{"formula": "hexagonal molybdenum carbide (MoC2)", "sg": "#180", "xc": "MACE-MPA-0 (machine-learned potential)", "formation energy from the elements [eV per atom]": 1.24}
{"formula": "monoclinic Ti8Si7Ge", "sg": "#10", "xc": "vdW-DF-C09", "remark": "doubtful: it includes the strain energy of another functional's geometry", "formation energy from the elements [eV per atom]": -0.60}
{"formula": "rhombohedral AuAlAsCl", "sg": "#160", "xc": "SevenNet-0 (machine-learned potential)", "formation energy from the elements [eV per atom]": -0.42}
{"formula": "Sb2AlAs3", "sg": "I-4m2", "xc": "r2SCAN", "formation energy from the elements [eV per atom]": 0.07}
{"formula": "Ga3As2Sb", "sg": "P3m1", "xc": "PET-OMat-S (machine-learned potential)", "formation energy from the elements [eV per atom]": -0.24}
{"formula": "monoclinic indium gallium aluminum nitride (InGaAl6N8)", "sg": "#6", "xc": "PBE+D3(BJ)", "remark": "doubtful: it includes the strain energy of another functional's geometry", "formation energy from the elements [eV per atom]": -1.18}
{"formula": "trigonal Al4Te2SeS", "sg": "#157", "xc": "LDA", "remark": "doubtful: it includes the strain energy of another functional's geometry", "formation energy from the elements [eV per atom]": -0.51}
{"formula": "tetragonal W-Ag compound W4Ag", "sg": "#139", "xc": "PBEsol", "remark": "doubtful: it includes the strain energy of another functional's geometry", "formation energy from the elements [eV per atom]": 0.46}
{"formula": "orthorhombic magnesium copper zinc oxide (MgCu2ZnO4)", "sg": "#47", "xc": "MACE-MPA-0 (machine-learned potential)", "formation energy from the elements [eV per atom]": -1.35}
{"formula": "tetragonal GeZr3O8", "sg": "#115", "xc": "PBE", "formation energy from the elements [eV per atom]": -2.81}
{"formula": "cubic PtSiC", "sg": "#216", "xc": "PBEsol", "formation energy from the elements [eV per atom]": 0.88}
{"formula": "orthorhombic Mn-Co-Ni-Al compound MnCo2NiAl4", "sg": "#65", "xc": "PW91", "remark": "doubtful: it includes the strain energy of another functional's geometry", "formation energy from the elements [eV per atom]": -0.54}
{"formula": "trigonal B2NSb", "sg": "#156", "xc": "rev-vdW-DF2", "formation energy from the elements [eV per atom]": 0.74}
{"formula": "tetragonal barium strontium hafnium oxide (BaSrHf2O6)", "sg": "#123", "xc": "PBEsol", "remark": "doubtful: it includes the strain energy of another functional's geometry", "formation energy from the elements [eV per atom]": -3.52}
{"formula": "monoclinic Au4N3F3", "sg": "#5", "xc": "PET-MAD-S 1.6 (machine-learned potential)", "formation energy from the elements [eV per atom]": 0.33}
{"formula": "rhombohedral cadmium zirconium oxide (CdZrO3)", "sg": "#161", "xc": "vdW-DF2", "formation energy from the elements [eV per atom]": -2.77}
{"formula": "tetragonal strontium nickel cobalt oxide (Sr2NiCoO6)", "sg": "#123", "xc": "WC", "remark": "doubtful: it includes the strain energy of another functional's geometry", "formation energy from the elements [eV per atom]": -1.80}
{"formula": "rhombohedral In2SeS", "sg": "#160", "xc": "PBE+D3", "formation energy from the elements [eV per atom]": -0.56}
{"formula": "trigonal In4TeSeS2", "sg": "#156", "xc": "rVV10", "remark": "doubtful: it includes the strain energy of another functional's geometry", "formation energy from the elements [eV per atom]": -0.47}
{"formula": "KGaF4", "sg": "I-4m2", "xc": "PBE+SOC", "remark": "doubtful: it includes the strain energy of another functional's geometry", "formation energy from the elements [eV per atom]": -2.75}
{"formula": "rhombohedral Al4NP2As", "sg": "#160", "xc": "r2SCAN", "formation energy from the elements [eV per atom]": -0.65}
{"formula": "TaWS2Se2", "sg": "P3m1", "xc": "PET-OMat-S (machine-learned potential)", "remark": "doubtful: it includes the strain energy of another functional's geometry", "formation energy from the elements [eV per atom]": -0.77}
{"formula": "trigonal Ge13Si3", "sg": "#156", "xc": "PBE", "remark": "doubtful: it includes the strain energy of another functional's geometry", "formation energy from the elements [eV per atom]": 0.03}
{"formula": "trigonal Pb2CdSeTe2", "sg": "#164", "xc": "PBEsol", "remark": "doubtful: it includes the strain energy of another functional's geometry", "formation energy from the elements [eV per atom]": -0.36}